triclinic Ta$_2$AgCl$_{12}$ (tantalum silver chloride) (P-1) was studied in r²SCAN+D3(BJ), where its crystallographic density D$_x$ equals 3.916 g/cc, its average nearest-neighbour interatomic distance equals 2.361 Å, its unit-cell parameter a equals 6.239 Å, its b equals 6.552 Å, its unit cell dimension c equals 10.73 Å and its average distance from the Cl site to its first coordination shell equals 2.400 Å.

triclinic HfZrTiTe$_3$S$_3$ (P1) was studied in r²SCAN+D3(BJ), where its crystallographic density D$_x$ equals 5.607 g/cc, its average nearest-neighbour interatomic distance equals 2.582 Å, its unit-cell parameter a equals 6.467 Å, its b equals 6.469 Å, its unit cell dimension c equals 7.308 Å and its average distance d$_{avg}$ from S to the 3 nearest atoms equals 2.501 Å.

Within r²SCAN, trigonal CsRbLiInH$_6$ (P3m1) is found to have a crystallographic density D$_x$ of 3.356 g/cc, an average nearest-neighbour interatomic distance of 2.198 Å, a unit-cell parameter a of 6.207 Å, a unit cell dimension c of 5.134 Å and a ⟨d⟩ from the In site to its 6 NNs of 1.957 Å.

tetragonal NaKPdH$_2$ (sodium potassium palladium hydride) (I4mm) was studied in r²SCAN, where its crystallographic density D$_x$ equals 3.129 g/cc, its average nearest-neighbour interatomic distance equals 2.077 Å, its unit-cell parameter a equals 3.794 Å and its ⟨d⟩ from the Na site to its 5 NNs equals 2.762 Å.

monoclinic Na$_3$Au$_3$H$_4$F$_2$ (Cm) was studied in PBEsol, where its crystallographic density D$_x$ equals 6.563 g/cc, its average nearest-neighbour interatomic distance equals 1.828 Å, its unit-cell parameter a equals 6.370 Å, its b equals 10.38 Å, its unit cell dimension c equals 5.740 Å and its angle between the a and c axes of the conventional cell equals 110.7 °.

monoclinic In$_2$AlGa$_3$P$_4$Sb$_2$ (Cm) was studied in r²SCAN, where its crystallographic density D$_x$ equals 4.624 g/cc, its average nearest-neighbour interatomic distance equals 2.464 Å, its unit-cell parameter a equals 18.05 Å, its b equals 4.119 Å, its unit cell dimension c equals 8.290 Å and its angle between the a and c axes of the conventional cell equals 103.8 °.

Within r²SCAN, rhombohedral Cs$_2$PbSe$_2$O$_8$ (R-3m) is found to have a crystallographic density D$_x$ of 5.391 g/cc, an average nearest-neighbour interatomic distance of 1.911 Å, a unit-cell parameter a of 5.895 Å, a unit cell dimension c of 23.30 Å and a ⟨d⟩ from the Cs site to its 10 NNs of 3.178 Å.

Within r²SCAN, tetragonal intermetallic Sc$_4$AuCu$_3$ (P4/mmm) is found to have a crystallographic density D$_x$ of 6.691 g/cc, an average nearest-neighbour interatomic distance of 2.825 Å, a unit-cell parameter a of 4.626 Å, a unit cell dimension c of 6.580 Å and a ⟨d⟩ from the Cu site to its 8 NNs of 2.829 Å.

tetragonal Al$_2$BAs$_3$ (I-4m2) was studied in r²SCAN, where its crystallographic density D$_x$ equals 4.067 g/cc, its average nearest-neighbour interatomic distance equals 2.306 Å, its unit-cell parameter a equals 3.774 Å, its unit cell dimension c equals 16.60 Å and its ⟨d⟩ from the As site to its 4 NNs equals 2.344 Å.

Within r²SCAN, orthorhombic intermetallic Y$_4$AgAl$_3$ (Pmmm) is found to have a crystallographic density D$_x$ of 4.774 g/cc, an average nearest-neighbour interatomic distance of 3.130 Å, a unit-cell parameter a of 3.612 Å, a b of 5.118 Å, a unit cell dimension c of 10.25 Å and a ⟨d⟩ from the Y site to its 8 NNs of 3.133 Å.

C5Ge4Si3 (P3m1) was studied in r²SCAN, where its crystallographic density D$_x$ equals 4.742 g/cc, its average nearest-neighbour interatomic distance equals 1.991 Å, its unit-cell parameter a equals 3.047 Å, its unit cell dimension c equals 18.93 Å and its ⟨d⟩ from the C site to its 4 NNs equals 1.850 Å.

Within r²SCAN, Ti3RuCN3 (P4mm) is found to have a crystallographic density D$_x$ of 6.360 g/cc, an average nearest-neighbour interatomic distance of 2.051 Å, a unit-cell parameter a of 3.035 Å, a unit cell dimension c of 8.467 Å and a ⟨d⟩ from the Ru site to its 6 NNs of 2.152 Å.

rhombohedral InAl$_6$Sb$_7$ (indium aluminum antimonide) (R3m) was studied in PBEsol, where its crystallographic density D$_x$ equals 4.477 g/cc, its average nearest-neighbour interatomic distance equals 2.673 Å, its unit-cell parameter a equals 4.390 Å, its unit cell dimension c equals 75.27 Å and its ⟨d⟩ from the Sb site to its 4 NNs equals 2.689 Å.

tetragonal LaAg$_3$Si (lanthanum silver silicide) (I4mm) was studied in PBEsol, where its crystallographic density D$_x$ equals 7.946 g/cc, its average nearest-neighbour interatomic distance equals 2.644 Å, its unit-cell parameter a equals 4.369 Å, its unit cell dimension c equals 10.74 Å and its ⟨d⟩ from the Si site to its 5 NNs equals 2.505 Å.

VMo2N3 (R32) was studied in r²SCAN, where its crystallographic density D$_x$ equals 8.242 g/cc, its average nearest-neighbour interatomic distance equals 2.124 Å, its unit-cell parameter a equals 4.892 Å, its unit cell dimension c equals 8.307 Å and its ⟨d⟩ from the Mo site to its 6 NNs equals 2.144 Å.

Within r²SCAN, tetragonal Rb$_2$NbSeBr$_4$Cl (I4mm) is found to have a crystallographic density D$_x$ of 3.961 g/cc, an average nearest-neighbour interatomic distance of 2.778 Å, a unit-cell parameter a of 7.458 Å, a unit cell dimension c of 10.52 Å, an average Cl nearest-neighbor distance of 2.572 Å and an average Br nearest-neighbor distance of 2.588 Å.

Within r²SCAN, rock-salt thorium nitride is found to have a crystallographic density D$_x$ of 11.83 g/cc, an average nearest-neighbour interatomic distance of 2.585 Å, a unit-cell parameter a of 5.169 Å and a ⟨d⟩ from the Th site to its 6 NNs of 2.585 Å. Measurements on it find a density of 11.9 g/cm³ and a = 5.159 Å (fcc).

hexagonal Mo$_2$SnN (molybdenum tin nitride) (P6$_3$/mmc) was studied in r²SCAN, where its crystallographic density D$_x$ equals 9.081 g/cc, its average nearest-neighbour interatomic distance equals 2.323 Å, its unit-cell parameter a equals 3.262 Å, its unit cell dimension c equals 12.88 Å and its ⟨d⟩ from the Mo site to its 3 NNs equals 2.119 Å.

tetragonal intermetallic FeZn$_2$Cu (P4/mmm) was studied in r²SCAN, where its crystallographic density D$_x$ equals 8.281 g/cc, its average nearest-neighbour interatomic distance equals 2.588 Å, its unit-cell parameter a equals 2.622 Å, its unit cell dimension c equals 7.294 Å and its ⟨d⟩ from the Zn site to its 12 NNs equals 2.608 Å.

ScSb3Se3Te3 (Pm) was studied in r²SCAN+rVV10, where its crystallographic density D$_x$ equals 5.791 g/cc, its average nearest-neighbour interatomic distance equals 2.797 Å, its unit-cell parameter a equals 7.195 Å, its b equals 4.095 Å, its unit cell dimension c equals 10.29 Å and its angle between the a and c axes of the conventional cell equals 103.1 °.

Within r²SCAN, orthorhombic ordered In$_{0.75}$Ga$_{0.25}$Sb (Pmm2) is found to have a crystallographic density D$_x$ of 5.576 g/cc, an average nearest-neighbour interatomic distance of 2.751 Å, a unit-cell parameter a of 4.561 Å, a b of 9.134 Å, a unit cell dimension c of 6.442 Å and a ⟨d⟩ from the Sb site to its 4 NNs of 2.795 Å.

Within r²SCAN, monoclinic InAl$_3$Ga$_2$N$_6$ (indium aluminum gallium nitride) (Cm) is found to have a crystallographic density D$_x$ of 5.062 g/cc, an average nearest-neighbour interatomic distance of 1.917 Å, a unit-cell parameter a of 5.550 Å, a b of 9.600 Å, a unit cell dimension c of 5.163 Å and an angle between the a and c axes of the conventional cell of 90.05 °.

Within r²SCAN, monoclinic Ti$_2$H (titanium hydride) (C2/m) is found to have a crystallographic density D$_x$ of 4.512 g/cc, an average nearest-neighbour interatomic distance of 2.092 Å, a unit-cell parameter a of 5.069 Å, a b of 2.926 Å, a unit cell dimension c of 5.088 Å and an angle between the a and c axes of the conventional cell of 109.4 °.

Within PBEsol, orthorhombic Sn$_3$Se$_4$ (tin selenide) (Pbam) is found to have a crystallographic density D$_x$ of 5.784 g/cc, an average nearest-neighbour interatomic distance of 2.740 Å, a unit-cell parameter a of 8.138 Å, a b of 11.76 Å, a unit cell dimension c of 4.032 Å and an average distance from the Sn site to its first coordination shell of 2.997 Å.